Q: What does HSE06 give for SrPb4Se2S3 (Immm, No. 71)?
A: The volume is 28 Å³/atom.

Task: estimate the PET-MAD-S 1.6 (machine-learned potential) result for SrLaAg2Bi2 (P-3m1).
Answer: volume 29 Å³/atom